Simulation summary

compound & space group & method & result \\
\hline
AgNi₂Fe & R-3m & PET-OMat-S (machine-learned potential) & shear modulus (Hill average) 49.56 GPa; Young's modulus (Hill average) 133.6 GPa; elastic constant C11 229.8 GPa; elastic constant C12 117.2 GPa; elastic constant C13 93.16 GPa; elastic constant C33 248.8 GPa \\
CaLiAs & P-6m2 & LDA & shear modulus (Hill average) 31.49 GPa; Young's modulus (Hill average) 77.92 GPa; elastic constant C11 115.7 GPa; elastic constant C12 34.73 GPa; elastic constant C13 9.54 GPa \\
Ag₂CaBaP₂ & P-3m1 & PET-OMAD-S (machine-learned potential) & shear modulus (Hill average) 35.12 GPa; Young's modulus (Hill average) 88.41 GPa; elastic constant C11 137.0 GPa; elastic constant C12 48.01 GPa; elastic constant C13 36.46 GPa; elastic constant C33 69.03 GPa \\
Ir₄Zr₃HfCa₂ & C222 & PET-OMAD-S (machine-learned potential) & shear modulus (Hill average) 36.02 GPa; Young's modulus (Hill average) 98.54 GPa; highest zone-centre vibration of the computed cell 270.1 cm⁻¹; energy of mixing from CaHf2Ir2 and CaZr2Ir2 in the I4/mmm structure 0.436 meV/atom; Poisson's ratio (Hill average) 0.368; longitudinal speed of sound in a polycrystal 4.168 km/s \\